Calculated properties

* monoclinic UAgTl2Br8 in P2/m: r²SCAN+U shifted to the HSE06 gap computed absorption threshold measured from the band-gap energy 0.10 eV, optical absorption edge at 10 μm⁻¹ (direct transitions only) 2.08 eV, coefficient of direct absorption for 589 nm light 10 per μm, photovoltaic efficiency limit of a 0.5 μm film from direct optical transitions 24.7 %
* orthorhombic MnCrB3 in Cmcm: r2SCAN (remark: metallic, and in good metals electrons carry most of the heat) K/G 1.15, vl 9.32 km s⁻¹, vt 5.91 km s⁻¹, mean sound velocity vm 6.50 km s⁻¹, Debye temperature θD 968 K, glass limit of κ_lat 2.9 W m-1 K-1
* orthorhombic PaPtKS3 in Cmcm: r2SCAN computed band gap 0.62 eV
* triclinic CsPdS2O8 in P-1: r2SCAN Cs 5p PDOS per atom integrated over occupied states 6.0, VBM-referenced center of mass of the occupied Cs 5p partial DOS -5.57 eV, Pd 4d PDOS per atom integrated over occupied states 8.3, VBM-referenced center of mass of the occupied Pd 4d partial DOS -2.05 eV, S 3p PDOS per atom integrated over occupied states 1.2, VBM-referenced center of mass of the occupied S 3p partial DOS -6.29 eV
* TlMnSbTe3 in P21/m: r2SCAN TCW -769 K, min. magnon speed 2.8 km s⁻¹
* monoclinic C3HAg2N3O3 in C2/c: r²SCAN+rVV10 N 2p PDOS per atom integrated over occupied states 3.5, VBM-referenced center of mass of the occupied N 2p partial DOS -5.14 eV, H 1s PDOS per atom integrated over occupied states 0.4, VBM-referenced center of mass of the occupied H 1s partial DOS -8.99 eV
* triclinic V2MgO4 in P1: r²SCAN+U shifted to the HSE06 gap computed absorption threshold measured from the band-gap energy 0.50 eV, optical absorption edge at 10 μm⁻¹ (direct transitions only) 3.05 eV, coefficient of direct absorption for 589 nm light 0.00 per μm, photovoltaic efficiency limit of a 0.5 μm film from direct optical transitions 7.3 %
* tetragonal CdLa2Si2 in P4/mbm: r2SCAN worst-axis ρ0λ 34.9 ×10⁻¹⁶ Ω m²
* monoclinic SnFeF4 in C2/c: r²SCAN+U F 2p PDOS per atom integrated over occupied states 5.7, VBM-referenced center of mass of the occupied F 2p partial DOS -5.54 eV
* orthorhombic InNi2Lu2 in Cmmm: r2SCAN unsigned quadrupole coupling constant (QCC) of Ni 21.4 MHz, frequency of the uppermost Ni NQR line 11.2 MHz, Vzz at the In nucleus -14.5 ×10²¹ V/m², In quadrupolar asymmetry parameter ηQ 0.21, unsigned quadrupole coupling constant (QCC) of In 271 MHz, frequency of the uppermost In NQR line 45.0 MHz
* trigonal MoWSe2S2 in P3m1: r²SCAN+rVV10 me* (DOS) 1.2 m_0, 300 K effective density of conduction-band states NC 3.5e+19 cm⁻³, energy difference between the first and second conduction bands 0.31 eV, hole effective mass mh* 1.0 m_0, valence band DOS mass 0.91 m_0, effective density of states for holes at room temperature 2.2e+19 cm⁻³
* KSb2(PO4)(SO4)2 in P-1: r²SCAN + spin-orbit coupling r2SCAN gap with SOC 4.70 eV